- ordered RuTe₀.₅Se₁.₅ (Pm): r²SCAN+rVV10 colour CIELAB (L*) 73, colour CIELAB (a*) 1, colour CIELAB (b*) 0.00, colour CIELAB (C*) 1
- Yb₂NpO₆ (P4₂/mnm): r²SCAN+U magnetisation 0.092 T